- Ti2MnFePt4 [Cmmm]: LDA (remark: doubtful: it includes the strain energy of another functional's geometry) energy of mixing from TiFePt2 and TiMnPt2 in the I4/mmm structure 0.269 meV/atom